Task: estimate the GGA-PBEsol result for Ge2SiN4 [Imma] (-2.25% biaxial strain in the (001) plane).
Answer: volume 9.1 Å³/atom